Computed values

amorphous In-Ga-Zn-O (In:Ga:Zn = 2:3:1), 36 Ga atoms, pristine, quenched model 8
functional: r2SCAN
remark: not checked against measurements; a learned potential made the glass
standard deviation of per-atom Ga 1s binding-energy shifts in the initial-state approximation: 0.25 eV
initial-state min(E$_{B}$) − ⟨E$_{B}$⟩ for Ga 1s: -0.54 eV
ΔBE_max(Ga 1s) (initial-state approximation, referenced to the site average): 0.41 eV